DFT-r2SCAN gives tetragonal Nb2O3Sr in I4/mmm, no. 139 a theoretical energy gap of 0.0 eV.
r2SCAN+rVV10 predicts that Po4O4(SeO3)(TeO3)3 in P1 has a theoretical energy gap of 2.6 eV.
DFT-r2SCAN predicts that monoclinic PdS4Zr2 in C2/m, no. 12 has a theoretical energy gap of 0.5 eV.
Experiment gives O3Ti2 (R-3c) a band gap of 0.2 eV (corundum, approximate, semiconducting phase below 390 K). DFT-r2SCAN predicts that corundum-type O3Ti2 in R-3c, no. 167 has a theoretical energy gap of 0.0 eV.